First-principles data

(110)-oriented NiAl with Al(N(CH$_{3}$)$_{2}$)2Cp adsorbed on its Al/Ni-terminated surface / rev-vdW-DF2 / Al–C bond distance in the adsorbate 2.09 Å